Simulation summary

KTlI2 [R3m], +1.5% uniaxial strain along [11-20] by WC → total energy per atom referenced to zero strain 0.240 meV atom⁻¹, σ (uniaxial, tension positive) 0.120 GPa
rutile GeO2 [P4_2/mnm], applied [001]–[100] shear of +1.5% by GGA-PBEsol → total energy per atom referenced to zero strain 0.934 meV atom⁻¹, shearing stress (τ) 2.112 GPa
SrNbNO2 [I4cm], uniaxial [110] strain of -1% by r²SCAN → total energy per atom referenced to zero strain 1.031 meV atom⁻¹, σ (uniaxial, tension positive) -2.475 GPa
NaRb2TlF6 [R-3], (0001) in-plane biaxial strain of -2.25%, no out-of-plane cell relaxation by GGA-PBEsol → total energy per atom referenced to zero strain 5.130 meV atom⁻¹, mean in-plane stress σ_∥ (positive = tensile) -2.256 GPa
RbMgCl3 [Pm-3m], (110) in-plane biaxial strain of +1%, no out-of-plane cell relaxation by PET-OMAD-S+D3(BJ) (machine-learned potential) → total energy per atom referenced to zero strain 1.317 meV atom⁻¹, mean in-plane stress σ_∥ (positive = tensile) 0.868 GPa
In2Al2P3As [P-4m2], uniaxial [110] strain of +1.5% by PET-MAD-S 1.6 (machine-learned potential) → total energy per atom referenced to zero strain 1.199 meV atom⁻¹, σ (uniaxial, tension positive) 1.069 GPa
WSTe [R3m], (0001)-plane biaxial strain: +2% by r2SCAN+D3(BJ) → total energy per atom referenced to zero strain 11.36 meV atom⁻¹, mean in-plane stress σ_∥ (positive = tensile) 4.092 GPa
Si7C [Pmm2], uniaxial [010] strain of -1.2% by Tersoff (force field) → total energy per atom referenced to zero strain 1.278 meV atom⁻¹, σ (uniaxial, tension positive) -1.992 GPa
RaMgPH [P3m1], +1% biaxial strain in the (0001) plane by rVV10+SOC → total energy per atom referenced to zero strain 1.553 meV atom⁻¹, mean in-plane stress σ_∥ (positive = tensile) 1.037 GPa
CdS [P4_2/mnm], uniaxial [110] strain of -1.2% by Stillinger-Weber (force field) → total energy per atom referenced to zero strain 1.386 meV atom⁻¹, σ (uniaxial, tension positive) -1.370 GPa
Ba2Y2O5 [C2/m], uniaxial [100] strain of -3% by MACE-MPA-0 (machine-learned potential) → total energy per atom referenced to zero strain 5.345 meV atom⁻¹, σ (uniaxial, tension positive) -3.200 GPa
SrSnV2O8 [P-3m1], -4.5% biaxial strain in the (11-20) plane by MACE-MPA-0 (machine-learned potential) → total energy per atom referenced to zero strain 23.24 meV atom⁻¹, mean in-plane stress σ_∥ (positive = tensile) -4.784 GPa
Cs2RbTlCl4 [I4/mmm], -1% uniaxial strain along [001] by PET-OMAD-S (machine-learned potential) → total energy per atom referenced to zero strain 0.450 meV atom⁻¹, σ (uniaxial, tension positive) -0.392 GPa
geikielite (MgTiO3), uniaxial [0001] strain of -4.5% by rigid-ion Morse (force field) → total energy per atom referenced to zero strain 16.55 meV atom⁻¹, σ (uniaxial, tension positive) -11.13 GPa
Ga2SSe2 [Imm2], +2% biaxial strain in the (001) plane, other dimensions held by PET-OMat-S (machine-learned potential) → total energy per atom referenced to zero strain 4.717 meV atom⁻¹, mean in-plane stress σ_∥ (positive = tensile) 1.418 GPa
TlHF2 [R-3m], uniaxial [0001] strain of +1% by r²SCAN → total energy per atom referenced to zero strain 0.088 meV atom⁻¹, σ (uniaxial, tension positive) 0.134 GPa